Computed values

According to PET-OMAD-S (machine-learned potential), Sc6Se2Te3S (space group C2) has a polycrystalline transverse sound velocity of 2.747 km/s and a θD from elastic constants of 326.8 K.
According to HSE06, the (10-10) Y3Pt2AgIn3 surface (space group P-62m) (20.0 Å thick film) (remark: doubtful: it includes the strain energy of another functional's geometry) has a specific surface energy of 1.40 J m-2.
At the r2SCAN+D3(BJ) level, a sheet of H4Al2Si2O9 (space group P1) (1 layer) shows an energy of cleavage of 0.56 J m-2.
At the HSE06 level, a Mo atom occupying a Cr lattice site (Mo(Cr)) in ordered Hf0.5Zr0.5Cr2 (space group F-43m) (site fraction 1/16) shows a substitutional energy of -1.15 eV.
At the PBEsol level, BaRhZn2 (space group R3m) shows a bulk modulus of 57 GPa.
At the PBEsol level, Al5GaP4As2 (space group Cm) shows a volume of 21.2 Å3/atom.
At the HSE06+D3(BJ) level, a Ta atom occupying a Mo lattice site (Ta(Mo)) in V2MoSe6 (space group P-1) (site fraction 1/4) shows a substitutional energy of -0.74 eV.
At the r2SCAN level, a neutral As-on-Cd antisite in Cs2SrCdAs2 (space group P-4m2) (48-atom cell) shows a cell spin magnetic moment of 1 Bohr magnetons and a maximum spin magnetic moment on a single atom of 0.230 Bohr magnetons.
According to HSE06, Sn2PtSe6 (space group R-3) has a theoretical E_gap of 1.38 eV.
According to HSE03+SOC, the (110) TaW2Mo surface (space group Fm-3m) (6.7 Å thick film) has a theoretical E_gap of 0.00 eV.
According to r2SCAN, a neutral Mg vacancy (site 2 of 3) in SrMg6Al2 (space group P4/mmm) (72-atom cell) has an average outward breathing displacement of the defect's nearest neighbours of -0.006 Å and a largest host-atom relaxation distance of 0.059 Å.
According to N12, a (11-20) film of CoPt2Ni2Si4 (about 8 Å thick, with Ru for the outermost Co) has a work function of 4.63 eV.
According to PBEsol, Fe3Co3NiPt (space group C2/m) has an average distance from Ni to its 12 nearest neighbors of 2.530 Å and an average distance from Pt to its 12 nearest neighbors of 2.530 Å.
According to PBEsol, the (100) surface of Y2ScRh3 (space group Cmmm) (9.4 Å film) has a specific surface energy of 1.53 J m-2.
According to BEEF-vdW, the (10-10) Ca3PdIn3Sn2 surface (space group P-62m) (19.6 Å thick film) (remark: doubtful) has a density of states N(E) averaged over approximately EF ± 0.2 eV of 0.468 states/eV per atom.
At the HSE06 level, the (11-20) Ti2Cr2C3N surface (space group R-3m) (5.9 Å thick film) (remark: doubtful: it includes the strain energy of another functional's geometry) shows a specific surface energy of 2.66 J m-2.